r²SCAN run on tetragonal PtFeCo (I4mm) finished: electronic density of states near the Fermi level (within about 0.2 eV) = 0.593 states/eV per atom, ⟨vF⟩ = 4.465 10⁵ m/s, spin polarisation of the electronic states near the Fermi level = -54.78 %, largest atomic spin magnetic moment = 3.108 Bohr magnetons
PBE run on tetragonal VNbO4 (I-4m2), -1% biaxial strain parallel to (001) finished: electronic density of states near the Fermi level (within about 0.2 eV) = 0.464 states/eV per atom, spin polarisation of the electronic states near the Fermi level = 87.79 %, largest atomic spin magnetic moment = 1.643 Bohr magnetons
HSE03 run on hexagonal BiVC2 (P6_3mc) finished: calculated band-gap energy = 0.42 eV
PBEsol run on SnCdSSe (R3m), on the lattice of SnGeSSe (remark: doubtful: it relaxed to a cell whose proportions differ from the given one's by over 8%; without LO-TO splitting) finished: ω_max(Γ) = 195 1/cm
PBE run on GaAl2As2P (Cm), +1.2% uniaxial strain along [100] finished: unit-cell edge length a = 13.42 Å, b-axis length = 3.996 Å, c lattice constant = 5.645 Å, ρ = 3.698 g/cc, average nearest-neighbor distance = 2.427 Å, minimum first-shell coordination distance d_min of As = 2.470 Å
CHGNet 0.3.0 (machine-learned potential) run on trigonal MgCd2O3 (P3m1) finished: bulk elastic modulus = 88 GPa
HSE06@PBE run on monoclinic ZrS3 (P2_1/m), +1% biaxial strain parallel to (001) finished: calculated band-gap energy = 2.23 eV [experiment: unstrained ZrS3 (monoclinic, P21/m): optical gap = 2.17 eV (single crystal, optical transmission)]
r²SCAN run on Hf2N2O (C2/c) finished: unit-cell edge length a = 9.515 Å, b-axis length = 5.383 Å, c lattice constant = 5.715 Å, ρ = 10.77 g/cc, average nearest-neighbor distance = 2.077 Å, conventional unit cell angle β = 122.3 degrees
vdW-DF-C09 run on La2ScGaO6 (Fm-3m), at 15 GPa finished: calculated Eg (direct) = 3.253 eV
PBEsol run on orthorhombic SiGe (Pmm2) finished: calculated band-gap energy = 0.37 eV [experiment: Si0.5Ge0.5 (alloy, amorphous): optical gap = 1.43 eV (film, hydrogenated a-Si,Ge:H, about 50 at.% Ge, magnetron sputtered, Tauc plot)]
LDA run on trigonal PbHgTe2 (P3m1) (remark: without LO-TO splitting) finished: ω_max(Γ) = 142 1/cm
r²SCAN run on LaYO3 (P3m1) finished: calculated band-gap energy = 4.52 eV